DFT results

* CsSnBr2I (space group Amm2): PET-MAD-S 1.6 (machine-learned potential) volume per atom 42.2 Å³/atom
* GeSi4C5 (space group I-4m2, no. 119), +0.8% biaxial strain in the (001) plane: LDA strain energy Es 1.743 meV/atom, mean in-plane normal stress in the tension-positive convention 3.368 GPa